At the transition-state theory on rev-vdW-DF2//r²SCAN+rVV10 level, the reaction Ru(tmm)(CO)3 → Ru(tmm)(CO)2* + CO* (Ru(tmm)(CO)3 = tricarbonyl(trimethylenemethane)ruthenium) at a full inhibitor layer of hexanethiol (bound by HexSH → C6H13S* + ½ H2; 5.6 per nm²), less one molecule per cell, on pristine TiN(100) (1.78 nm² cell, gas at 10 Pa) (remark: not checked against measurements; a higher saddle may lie on the way; from a constrained structure, not a true saddle; its electronic state is in doubt; the product can fall back, so it assumes a further step that takes 1 s; with estimated vibrations) shows a log10 of the net rate per site in s⁻¹ at 150 °C, for this reaction in the absence of competing ones of -36.1, a log10 of the net rate per site in s⁻¹ at 250 °C, for this reaction in the absence of competing ones of -31.8 and a log10 of the net rate per site in s⁻¹ at 350 °C, for this reaction in the absence of competing ones of -28.9.
At the transition-state theory on r²SCAN+rVV10 level, the reaction C11H19O2* + H2O → Hthd + OH* at a full inhibitor layer of 2,2,6,6-tetramethyl-3,5-heptanedione (enol) (bound by Hthd + OH* → C11H19O2* + H2O; 1.4 per nm²) on a-SiO2 with a surface OH coverage of 4.1 per nm² (1.45 nm² cell, gas at 10 Pa) (remark: this method missed its lab check on layers' densities and losses; one patch of a glass that a learned potential made; the loss may only thin the layer; the reference surface relaxed to a lower form; the slab has a lower form) shows a log10 of the net rate per site in s⁻¹ at 150 °C, for this reaction in the absence of competing ones of -8.2, a log10 of the net rate per site in s⁻¹ at 250 °C, for this reaction in the absence of competing ones of -6.5, a log10 of the net rate per site in s⁻¹ at 350 °C, for this reaction in the absence of competing ones of -5.4 and a log10 of the net rate per site in s⁻¹ at 450 °C, for this reaction in the absence of competing ones of -4.6.
At the transition-state theory on HSE06-D3(BJ)//r²SCAN+rVV10 level, the reaction OH* + BuPO3H2 → O2P(OH)Bu* + H2O (BuPO3H2 = butylphosphonic acid) on hydroxylated m-ZrO2(-111) with 4.5 × 10¹⁴ bridging OH/cm² (1.33 nm² cell, gas at 10 Pa) (remark: r2SCAN+rVV10 missed its lab check on sticking probabilities; an upper limit; includes a rearrangement of the surface; no saddle was found; with estimated vibrations) shows a log10 of the net rate per site in s⁻¹ at 150 °C, for this reaction in the absence of competing ones of 4.3, a log10 of the net rate per site in s⁻¹ at 250 °C, for this reaction in the absence of competing ones of 4.3, a log10 of the net rate per site in s⁻¹ at 350 °C, for this reaction in the absence of competing ones of 4.3 and a log10 of the net rate per site in s⁻¹ at 450 °C, for this reaction in the absence of competing ones of 4.2.
At the transition-state theory on rev-vdW-DF2//r²SCAN+rVV10 level, the reaction AcOH → OAc* + H* (by O-H scission; AcOH = acetic acid) on a-Ta2O5 with a surface OH coverage of 4.7 per nm² (1.27 nm² cell, gas at 10 Pa) (remark: this method missed its lab check on sticking probabilities; one patch of a glass that a learned potential made; the product can fall back, so it assumes a further step that takes 1 s; the slab has a lower form; with estimated vibrations) shows a log10 of the net rate per site in s⁻¹ at 150 °C, for this reaction in the absence of competing ones of -3.8, a log10 of the net rate per site in s⁻¹ at 250 °C, for this reaction in the absence of competing ones of -3.8, a log10 of the net rate per site in s⁻¹ at 350 °C, for this reaction in the absence of competing ones of -5.4 and a log10 of the net rate per site in s⁻¹ at 450 °C, for this reaction in the absence of competing ones of -6.7.
At the transition-state theory on HSE06-D3(BJ)//r²SCAN+rVV10 level, the reaction Si-H* + SiH3Cl → Si-SiH2Cl* + H2 on hydrogen-terminated silicon (110) surface with one H atom on each topmost Si (1.25 nm² cell, gas at 10 Pa) (remark: r2SCAN+rVV10 missed its lab check on sticking probabilities; with estimated vibrations) shows a log10 of the net rate per site in s⁻¹ at 150 °C, for this reaction in the absence of competing ones of -20.8, a log10 of the net rate per site in s⁻¹ at 250 °C, for this reaction in the absence of competing ones of -16.6, a log10 of the net rate per site in s⁻¹ at 350 °C, for this reaction in the absence of competing ones of -13.7 and a log10 of the net rate per site in s⁻¹ at 450 °C, for this reaction in the absence of competing ones of -11.6.
At the transition-state theory on optB88-vdW//r²SCAN+rVV10 level, the reaction Mo(CO)6 → Mo(CO)5* + CO* at a full inhibitor layer of 1,2,4-triazole (bound by triazole → C2H3N3*; 2.7 per nm²) on bare W(110) surface (1.48 nm² cell, gas at 10 Pa) (remark: not checked against measurements; an unconfirmed saddle; the product can fall back, so it assumes a further step that takes 1 s; with estimated vibrations) shows a log10 of the net rate per site in s⁻¹ at 150 °C, for this reaction in the absence of competing ones of 4.1, a log10 of the net rate per site in s⁻¹ at 250 °C, for this reaction in the absence of competing ones of 0.9 and a log10 of the net rate per site in s⁻¹ at 350 °C, for this reaction in the absence of competing ones of -1.7.
At the transition-state theory on r²SCAN+rVV10 level, the reaction O-H* + HfCl4 → O-HfCl3* + HCl at a full inhibitor layer of 3-hexyne (bound by hexyne + H* → C6H11*; 2.7 per nm²) on a-TiO2 with a surface OH coverage of 4.1 per nm² (1.46 nm² cell, gas at 10 Pa) (remark: not checked against measurements; a higher saddle may lie on the way; an unconfirmed saddle; one patch of a glass that a learned potential made; the rate leaves out the wait in a deeper state, so may be far too fast; the separated products may be too high; with estimated vibrations) shows a log10 of the net rate per site in s⁻¹ at 150 °C, for this reaction in the absence of competing ones of -1.8, a log10 of the net rate per site in s⁻¹ at 250 °C, for this reaction in the absence of competing ones of 1.6 and a log10 of the net rate per site in s⁻¹ at 350 °C, for this reaction in the absence of competing ones of 3.7.
At the transition-state theory on optB88-vdW//r²SCAN+rVV10 level, the reaction [C6H15O3Si]* + Ru(EtCp)2 → EtCp* + [C6H15O3Si]Ru(EtCp)* (Ru(EtCp)2 = bis(ethylcyclopentadienyl)ruthenium) at a full inhibitor layer of trimethoxy(propyl)silane (bound by Si(nPr)(OMe)3 → SiC6H15O3* + ½ H2; 1.9 per nm²) on bare Ru(0001) surface (1.57 nm² cell, gas at 10 Pa) (remark: not checked against measurements; a higher saddle may lie on the way; the product can fall back, so it assumes a further step that takes 1 s; with estimated vibrations) shows a log10 of the net rate per site in s⁻¹ at 150 °C, for this reaction in the absence of competing ones of -35.9, a log10 of the net rate per site in s⁻¹ at 250 °C, for this reaction in the absence of competing ones of -31.9 and a log10 of the net rate per site in s⁻¹ at 350 °C, for this reaction in the absence of competing ones of -29.1.
According to transition-state theory on r²SCAN+rVV10, the reaction Hf(OtBu)4 → Hf(OtBu)3* + OtBu* (Hf(OtBu)4 = tetrakis(tert-butoxo)hafnium) at a full inhibitor layer of acetylacetone (enol) (bound by Hacac → C5H7O2* + ½ H2; 2.7 per nm²) on bare Cu(111) surface (1.48 nm² cell, gas at 10 Pa) (remark: not checked against measurements; an unconfirmed saddle; the inhibitors move aside, over an unknown barrier; the product can fall back, so it assumes a further step that takes 1 s; with estimated vibrations) has a log10 of the net rate per site in s⁻¹ at 150 °C, for this reaction in the absence of competing ones of -17.5, a log10 of the net rate per site in s⁻¹ at 250 °C, for this reaction in the absence of competing ones of -15.1 and a log10 of the net rate per site in s⁻¹ at 350 °C, for this reaction in the absence of competing ones of -14.5.
At the transition-state theory on HSE06-D3(BJ)//r²SCAN+rVV10 level, the reaction C3H8Cl2NSi* + H* → C3H9Cl2NSi at a full inhibitor layer of trichloro(propyl)silane (bound by Si(nPr)Cl3 + H* → SiC3H7Cl2* + HCl; 2.6 per nm²) on non-crystalline Si3N4 with 4.3 surface NH2 and 4.3 surface NH per square nanometer (1.16 nm² cell) (remark: r2SCAN+rVV10 missed its lab check on layers' densities and losses; its edge-sharing tetrahedra may be unusually reactive; one patch of a glass that a learned potential made; other bonds change too; the loss may only thin the layer; the slab has a lower form) shows a log10 of the net rate per site in s⁻¹ at 150 °C, for this reaction in the absence of competing ones of -19.6, a log10 of the net rate per site in s⁻¹ at 250 °C, for this reaction in the absence of competing ones of -13.0, a log10 of the net rate per site in s⁻¹ at 350 °C, for this reaction in the absence of competing ones of -8.7 and a log10 of the net rate per site in s⁻¹ at 450 °C, for this reaction in the absence of competing ones of -5.7.
According to transition-state theory on optB88-vdW//r²SCAN+rVV10, the reaction [C2H5O]* + Ru(tmm)(CO)3 → [C2H5O]Ru(tmm)(CO)2* + CO (Ru(tmm)(CO)3 = tricarbonyl(trimethylenemethane)ruthenium) at a full inhibitor layer of ethanol (bound by EtOH + OH* → C2H5O* + H2O; 5.4 per nm²), less one molecule per cell, on a-Al2O3 with a surface OH coverage of 7.2 per nm² (1.11 nm² cell, gas at 10 Pa) (remark: not checked against measurements; a spectator ligand has slipped on or left its metal; from a constrained structure, not a true saddle; one patch of a glass that a learned potential made; the separated products may be too high; the slab has a lower form; the true top may be higher; with estimated vibrations) has a log10 of the net rate per site in s⁻¹ at 150 °C, for this reaction in the absence of competing ones of -17.1, a log10 of the net rate per site in s⁻¹ at 250 °C, for this reaction in the absence of competing ones of -14.1 and a log10 of the net rate per site in s⁻¹ at 350 °C, for this reaction in the absence of competing ones of -12.1.
According to transition-state theory on HSE06-D3(BJ)//r²SCAN+rVV10, the reaction Ru(tmm)(CO)2* + H2 → Ru(tmm)(CO)(H2)* + CO on AlN(0001), with NH2 on three in four of the top Al atoms and NH3 on the rest, carrying the product of Ru(tmm)(CO)3 → Ru(tmm)(CO)2* + CO (1.00 nm² cell, gas at 10 Pa) (remark: not checked against measurements; the adsorbed and transition states count from slightly different forms of the surface; the polar slab has an unscreened field; the precursor's own reaction is doubtful; the reference surface relaxed to a lower form; with estimated vibrations) has a log10 of the net rate per site in s⁻¹ at 150 °C, for this reaction in the absence of competing ones of -20.5, a log10 of the net rate per site in s⁻¹ at 250 °C, for this reaction in the absence of competing ones of -15.8, a log10 of the net rate per site in s⁻¹ at 350 °C, for this reaction in the absence of competing ones of -12.6 and a log10 of the net rate per site in s⁻¹ at 450 °C, for this reaction in the absence of competing ones of -10.3.
According to transition-state theory on optB88-vdW//r²SCAN+rVV10, the reaction Ru(tmm)(CO)3 → Ru(tmm)(CO)2* + CO (Ru(tmm)(CO)3 = tricarbonyl(trimethylenemethane)ruthenium) at a full inhibitor layer of (dimethylamino)trimethylsilane (bound by SiMe3(NMe2) + H* → SiC3H9* + C2H7N; 2.5 per nm²), less one molecule per cell, on amorphous Si2N2O surface terminated with 1.7 NH2, 3.4 OH and 3.4 NH groups per nm² (1.18 nm² cell, gas at 10 Pa) (remark: not checked against measurements; its edge-sharing tetrahedra may be unusually reactive; one patch of a glass that a learned potential made; the slab has a lower form; with estimated vibrations) has a log10 of the net rate per site in s⁻¹ at 150 °C, for this reaction in the absence of competing ones of -12.8, a log10 of the net rate per site in s⁻¹ at 250 °C, for this reaction in the absence of competing ones of -10.3 and a log10 of the net rate per site in s⁻¹ at 350 °C, for this reaction in the absence of competing ones of -8.6.
At the transition-state theory on ωB97M-V//r²SCAN+rVV10 level, the reaction O-H* + Hf(NMe2)4 → O-Hf(NMe2)3* + HNMe2 (Hf(NMe2)4 = tetrakis(dimethylamido)hafnium) at a full inhibitor layer of 1,2,4-triazole (bound by triazole + OH* → C2H2N3* + H2O; 4.2 per nm²), less one molecule per cell, on a-HfO2 with a surface OH coverage of 6.7 per nm² (1.19 nm² cell, gas at 10 Pa) (remark: not checked against measurements; from a constrained structure, not a true saddle; one patch of a glass that a learned potential made; the top may be a constrained point on the way into the layer; with estimated vibrations) shows a log10 of the net rate per site in s⁻¹ at 150 °C, for this reaction in the absence of competing ones of -1.2, a log10 of the net rate per site in s⁻¹ at 250 °C, for this reaction in the absence of competing ones of -2.5 and a log10 of the net rate per site in s⁻¹ at 350 °C, for this reaction in the absence of competing ones of -3.3.
According to transition-state theory on r²SCAN+rVV10, the reaction O-H* + SiMe3(NMe2) → O-SiMe3* + HNMe2 (SiMe3(NMe2) = (dimethylamino)trimethylsilane) on native oxide of Co metal (wurtzite CoO(0001) model, 5.7 bridging OH groups per nm²) (1.40 nm² cell, gas at 10 Pa) (remark: this method missed its lab check on sticking probabilities; a lower path may exist; the saddle may be that of another motion; with estimated vibrations) has a log10 of the net rate per site in s⁻¹ at 150 °C, for this reaction in the absence of competing ones of -4.2, a log10 of the net rate per site in s⁻¹ at 250 °C, for this reaction in the absence of competing ones of -3.8, a log10 of the net rate per site in s⁻¹ at 350 °C, for this reaction in the absence of competing ones of -3.6 and a log10 of the net rate per site in s⁻¹ at 450 °C, for this reaction in the absence of competing ones of -3.4.
According to transition-state theory on optB88-vdW//r²SCAN+rVV10, the reaction O-H* + MoF6 → O-MoF5* + HF on amorphous MoO3, OH coverage 4.1 nm⁻² (native MoOx model) (1.46 nm² cell, gas at 10 Pa) (remark: r2SCAN+rVV10 missed its lab check on sticking probabilities; a higher saddle may lie on the way; an unconfirmed saddle; an upper limit; from a constrained structure, not a true saddle; one patch of a glass that a learned potential made) has a log10 of the net rate per site in s⁻¹ at 150 °C, for this reaction in the absence of competing ones of -9.2, a log10 of the net rate per site in s⁻¹ at 250 °C, for this reaction in the absence of competing ones of -7.5, a log10 of the net rate per site in s⁻¹ at 350 °C, for this reaction in the absence of competing ones of -6.2 and a log10 of the net rate per site in s⁻¹ at 450 °C, for this reaction in the absence of competing ones of -5.3.